1. bixbyite In₂O₃, Ga_In–Va_In complex, on In bonded to 6 O at 2.19 Å on average and In bonded to 6 O at 2.19 Å on average, magnetization 1 μB per cell at charge 0 and 0 μB per cell at charge -1: HSE ΔQ (0/-1) 3.38 amu^½ Å, largest shift in atomic position between the relaxed 0 and -1 charge states 0.14 Å
2. Mo (space group Im-3m), H-P pair (interstitial H and P on Mo's site), 108-site supercell, 4.21 Å apart, sharing 1 host neighbour, H beside 4 Mo: r²SCAN (remark: not checked against measurements; may not be converged with the k-mesh) E_b (positive if bound) 0.032 eV
3. amorphous In-Ga-Zn oxide (In:Ga:Zn = 1:4:1), O atom (bonded to 1 Ga and 2 Zn; 3.69 Å from the defect) at an O vacancy holding two H (charge +2; as one H on metal and a hydroxyl; the missing O was bonded to 3 Ga and 1 Zn; nearest metals Ga at 1.8 Å, Ga at 2.0 Å, Ga at 2.4 Å, Zn at 2.7 Å and Ga at 3.5 Å): r²SCAN (remark: not checked against measurements; a learned potential made the glass; without the cell's charged background, about 0.2 eV higher per unit of positive charge; with the core hole its sign may differ) initial-state O 1s core-level binding energy shift relative to the O average in the defect-free film -0.62 eV, initial-state ΔBE(O 1s) vs. the same atom without the defect 0.06 eV
4. cubic (zinc-blende) ZnS(110) with H₂S adsorbed two-thirds molecularly and one-third dissociatively as SH and H, at one molecule per surface Zn site, band of the S-H stretch of weakly hydrogen-bonded SH2 bonded to Zn (the higher in wavenumber of 2 such; one mode per cell) at the reacting site after the step S-H* + MoO2Cl2 → S-MoO2Cl* + HCl, supercell cross-section 1.2 nm²: r2SCAN+rVV10 (remark: not checked against measurements; the product may have lower forms) I_IR per cell (E ⊥ surface) 3.8 km/mol
5. Sn atom dissolved interstitially in amorphous Ti₃₈B₂₅N₃₇, starting positions at the largest voids, after relaxation, mean over sites: RPBE on r2SCAN geometries (remark: the same calculation in r2SCAN missed its lab check; a learned potential made the glass; other atoms move most in some hops; a lower path may be missing; single hops understate the barrier to diffusion) lowest single-hop migration barrier 2.03 eV, E_sol(TS) of the lowest-barrier hop, ref. bulk Sn 4.01 eV
6. an As vacancy near the interface of pseudomorphic Al0.25Ga0.75As on GaAs(001), 6.4 Å into the GaAs from interface 1, at a site bonded to 4 Ga: HSE (remark: one site in one model; this method missed its lab check) a_iso (69Ga, atom with the most spin, q = +2) 212.5 MHz
7. a-Ga-Zn-O (cation ratio Ga:Zn = 1:5), O atom (of a hydroxyl; neighbours Zn at 2.01 Å (which has 4 O), Zn at 2.03 Å (4 O), Zn at 2.07 Å (4 O); H at 0.968 Å; 0.97 Å from the defect) at interstitial H (charge +1; as a hydroxyl; nearest metals Zn at 2.3 Å, Zn at 2.5 Å, Zn at 2.5 Å, Zn at 2.6 Å and Zn at 2.7 Å), broadened by 1 eV, energy scale aligned to the experimental peak of ZnO: r2SCAN with a full core hole (remark: such values missed their lab check; a learned potential made the glass) photon energy at which the O K-edge absorption cross section first reaches 0.25 Mb 533.80 eV, O K-edge XAS intensity-weighted average energy (IWAE, 528–548 eV) 539.48 eV, O K-edge XAS peak position (1st of 3 peaks) 536.1 eV, energy of the 2nd of 3 maxima in the oxygen K-edge X-ray absorption spectrum 537.7 eV, O K-edge photoabsorption peak location (no. 3 of 3) 539.7 eV
8. step NH₂* + O* -> NH* + OH* over Al-terminated D0₂₃ ZrAl₃(110): optB88-vdW//rev-vdW-DF2 (remark: the same calculation in rev-vdW-DF2 missed its lab check) activation energy relative to the separately adsorbed reactants 1.38 eV
9. (2×1) Ge(100) with H on every dimer atom, one each, after 0.8 nm⁻² of the H is displaced by F, reaction H(surface) + HF(g) → F(surface) + H2(g), 1.28 nm^2 surface supercell: r2SCAN+rVV10 (remark: this method missed its lab check on metals) coverage-averaged reaction energy, 0 → this coverage -0.39 eV
10. 4H-SiC, B_C–S_C complex, 4H polytype, charge +1, on the C site with 4 Si at 1.89 Å and the C site with 4 Si at 1.88 to 1.90 Å, atom: Si with 2 C at 1.85 Å, 1 B at 1.87 Å and 1 S at 2.20 Å, 1.9 Å from the defect: PBEsol ΔSCF on r2SCAN geometries (remark: such values missed their lab check; the frozen core may make Si's shifts 10 to 20% too large) silicon 2p core-electron binding energy minus its value at the same site in the defect-free lattice 0.17 eV, Si 2p core-level shift with respect to the site-averaged pristine bulk value 0.15 eV
11. sinoite (Si₂N₂O), Co_Si, charge 0, spin 5/2, about C1 symmetry, nucleus: Si with 1 O at 1.60 Å and 3 N at 1.72 to 1.73 Å, 3.21 Å from the atom with the most spin: HSE (remark: the isotropic part lacks core polarization) smallest-magnitude principal value of the ²⁹Si hyperfine tensor -2.36 MHz, intermediate-magnitude principal value of the ²⁹Si hyperfine tensor -2.45 MHz, ²⁹Si HF tensor principal value A_ii (largest in magnitude) -5.08 MHz
12. Ru(CO)₅* on Ru(0001): RPBE//rev-vdW-DF2 (remark: the same calculation in rev-vdW-DF2 missed its lab check; a ligand is bound by another atom than usual; some starts fell apart, so it may be short-lived) adsorption energy E_ads (negative = bound) -2.15 eV, formation energy ΔE_f with respect to solid ruthenium and gaseous CH₄, H₂O and H₂ 8.26 eV
13. bare Rh(111), band of the skeletal bend at C bonded to Ni, O and Rh (mixed with the skeletal bend at Ni bonded to three C and three Rh; skeletal bend at Rh bonded to C, Ni and 9 Rh; the higher in wavenumber of 2 such; 3 modes per cell) at the reacting site after the step Ni(CO)4 → Ni(CO)3* + CO*, 1.0 nm² cell: GGA-PBEsol (remark: not checked against measurements; the product may have lower forms) I_IR per cell (E ⊥ surface) 2.6 km/mol
14. reaction Hf(NH3)CpCl* → HfCpCl* + NH3* on Hf/N-terminated HfN(100): RPBE//rev-vdW-DF2 (remark: this method puts whole depositions too far uphill) reaction energy for separately adsorbed reactants and products -0.70 eV
15. clean Ta(110), reaction OMe* + H* → MeOH (ligand's removal by adsorbed hydrogen; following MeOH → OMe* + H*), periodic surface cell, 1.23 nm²: transition-state theory on rev-vdW-DF2//r2SCAN+rVV10 (remark: not checked against measurements; the products lie above the transition state) log₁₀ of the first-order rate constant for barrier crossing at 100 °C, in s⁻¹ -19.9, log₁₀ of the first-order rate constant for barrier crossing at 200 °C, in s⁻¹ -12.8, log₁₀ of the first-order rate constant for barrier crossing at 300 °C, in s⁻¹ -8.2, log₁₀ of the first-order rate constant for barrier crossing at 400 °C, in s⁻¹ -5.0
16. a-In-Ga-O (cation ratio In:Ga = 1:2), O atom (neighbours Ga at 1.88 Å (which has 5 O), In at 2.11 Å (6 O), In at 2.14 Å (6 O), In at 2.43 Å (6 O)), defect-free, melt-quenched sample 4, broadened by 1 eV, energy scale aligned to the experimental peak of ZnO: r2SCAN with a full core hole (remark: not checked against measurements; a learned potential made the glass) σ_peak (O K-edge absorption, 1st of 4 peaks) 1.26 Mb, O K-edge XAS intensity at the top of peak 2 of 4 (as a cross section) 0.80 Mb, peak absorption cross section σ_peak at the oxygen K edge (3rd peak out of 4) 0.68 Mb, O K-edge NEXAFS peak height (absolute cross section, 4th of 4 peaks) 0.45 Mb
17. Al2SbAs (space group P-4m2), Pd on Al's site, an ordered alloy: HSE (remark: spin-orbit coupling matters here, and is left out; less sure for a partly filled d or f shell; a charge may not be stable) E(2−/−) - E_VBM 1.30 eV, E_CBM - E(2−/−) 0.05 eV
18. Al₃Ru₂ (space group I4/mmm, #139), K_Al, most favorable crystallographically distinct site, rich conditions limited only by the pure elements or spontaneous vacancies, no other intermetallics or compounds included: optB86b-vdW on r2SCAN geometries (remark: not checked against measurements) K impurity formation energy in the Ru-rich limit, referenced to bulk K 5.09 eV, K impurity formation energy in the Al-rich limit, referenced to bulk K 6.21 eV
19. amorphous SiO₂ with a surface OH density of 4.1 nm⁻², band of the Si-O stretch of O bonded to C and Si (mixed with the C-C stretch of CH3 bonded to C; one mode per cell) at the reacting site after the step O-H* + SiMe3(OEt) → O-SiMe2(OEt)* + CH4, supercell cross-section 1.5 nm²: GGA-PBEsol (remark: not checked against measurements; one small patch, and a learned potential made the glass; the product may have lower forms) I_IR per cell (E ⊥ surface) 2.3 km/mol
20. bare (111) slab of bixbyite-phase Y₂O₃, surface O atom (bonded to 3 Y, and to Hf of the adsorbate; 0.3 Å below the adsorbate-free surface's top heavy atom; one of 3 alike) beside reacted HfCl4 (split into Cl3Hf (on O and Y) and Cl (on Y)), adsorption density 0.52 nm⁻²: PBEsol ΔSCF on r2SCAN+rVV10 geometries (remark: its lab check passed, but had no case like this; other products may be lower) O 1s core-level binding energy (CLBE, from the surface's pre-adsorption vacuum level, aligned to one measured peak) 534.52 eV, O 1s binding energy shift relative to the substrate peak 0.48 eV
21. Ge(SiH₃)(OH)₂-SiH₃ + H₂O₂ reaction in water (Ge–Si bond oxidation, cluster model of SiGe), 1 further explicit water, etchant at 1 mol/L, multistep oxidation: ωB97M-V/SMD//B3LYP-D4 (remark: this method missed its lab check; ωB97M-V's barriers for Ge and SiGe are far above those from measured etch rates) ΔZPE term of the free-energy barrier ΔG‡ at 25 °C 0.8 kJ mol⁻¹, thermal enthalpy part of the Gibbs energy barrier at 25 °C -5.7 kJ mol⁻¹
22. Ir(111)-(2×2) with 0.25 ML of O in fcc sites, O atom (bonded to C, and to Ir of the surface) of intact adsorbed EtCOOH, adsorption density 0.98 nm⁻²: r2SCAN ΔSCF on r2SCAN+rVV10 geometries (remark: its lab check passed, but had no case like this; at best metastable, as a reacted form is lower) O 1s binding energy (referenced to the Fermi level, calibrated to one measured line) 532.02 eV
23. polar orthorhombic (Pca21) HfO₂ with Sr on 6.25% of the cation sites and Nb on 12.5% of the cation sites, zero stress, single Hf₂₆Nb₄Sr₂O₆₄ SQS, single domain, axis 1 ∥ long axis, axis 3 ∥ P (fluorite reference): r²SCAN (remark: not checked against measurements) elastic stiffness constant C44 82 GPa, elastic stiffness constant C55 69 GPa, elastic stiffness constant C66 109 GPa
24. α-Al₂O₃, C_Al–Y_Al complex, charge state -1, C1 symmetry: HSE06 at r2SCAN's lattice (remark: the structure may be metastable in r2SCAN) ⟨d(C–O)⟩ over 2 O neighbors of the defect C 1.462 Å
25. H₂ on Si-terminated IrSi(011) (cell axes b < a < c) pre-covered with 12.7 F/nm², cell cross-section 1.57 nm^2: rev-vdW-DF2 (remark: the surface itself rearranges; the layer rearranges into a lower form than its reference; an adsorbed state may be short-lived; the layer has a lower arrangement that the search missed; the search may have missed a lower arrangement of the layer; may include a further rebuilding of the surface; the layer is metastable) adsorbate net charge from Bader charge analysis 0.01 e, ΔΦ (after minus before adsorption) 0.01 eV, highest-frequency harmonic mode of the adsorbate 4297 cm-1
26. gas-phase ligand-exchange reaction HfHCl₃ + SiH₄ → HfH₂Cl₂ + SiH₃Cl: ωB97X-D3(BJ) molar reaction entropy Δ_rS at T = 298 K and p = 1 bar 18.8 J/(mol K), zero-point energy difference (products minus reactants) -0.9 kJ mol⁻¹
27. solid Ti(C3H9SSi)2(C5H5)2 (C3H9SSi has SMILES C[Si](C)(C)[S-]), 8 formula units per primitive cell of the P21/c molecular crystal: rev-vdW-DF2 ρ 1.317 g/cm^3, unit cell dimension along the unique axis 13.633 Å
28. clean Ni(111), ordered monolayer of the thiol C12H23F3S (R-SH → RS* + ½ H2, R = 12,12,12-trifluorododecyl), 1-molecule cell, 4.81 molecules/nm²: rev-vdW-DF2 (remark: not checked against measurements; uncertain by about 0.2 μB) spin moment change Δm_s of the FM slab on coating -0.5 μB per molecule
29. Pca2_1 Hf₀.₅Zr₀.₅O₂(111) ferroelectric capacitor with Rh(111) electrodes under short-circuit boundary conditions, 6 cation planes thick, ordered alloy, fcc Rh strained to fit the film, abrupt single-domain model, polarization counted from cubic fluorite, with 1/2 O added for each outermost cation at its top interface, at the top electrode: r2SCAN+rVV10 (remark: this method missed its lab check; includes any change in the interface's bonding) change in electron Schottky barrier height on polarization reversal (P away from minus toward the electrode) -0.19 eV, eff. screening length -0.024 Å
30. amorphous InGaZnO₄ with a surface OH density of 6.9 nm⁻², band of the antisymmetric W-F stretch of F bonded to W (the higher in wavenumber of 2 such; 2 modes per cell) at the reacting site after the step O-WF5* + H2O → O-WF4(OH)* + HF (earlier: WF6 binds at O-H and loses F as HF), supercell cross-section 1.2 nm²: r2SCAN+rVV10 (remark: not checked against measurements; one small patch, and a learned potential made the glass; the product may have lower forms; less sure, as it couples to atoms that were held) I_IR per cell (E ⊥ surface) 19 km/mol
31. β-Si₃N₄(10-10) covered with NH₂ (4.5 nm⁻²) and NH (4.5 nm⁻²), band of the N-H stretch of NH bonded to two Si (2 modes per cell) at the reacting site after the step N-H* + HfCl4 → N-HfCl3* + HCl, supercell cross-section 1.3 nm²: r2SCAN+rVV10 (remark: such values missed their lab check in r2SCAN+rVV10; the product may have lower forms) intensity-weighted band center in the harmonic approximation 3565 cm-1, Morse-corrected vibrational frequency 3406 cm-1, harmonic vibrational frequency upon H-to-D isotopic substitution 2606 cm-1
32. Re (space group P6₃/mmc, #194), Oᵢ migration, O in 4-fold Re coordination at the rate-determining saddle point for three-dimensional diffusion: r²SCAN (remark: rough, from a coarse k-mesh) V_rel 10.1 Å^3